Computed values

[SG4] cubic MgPdCuGa [F-43m] (remark: without LO-TO splitting): ω_max(Γ) = 290 1/cm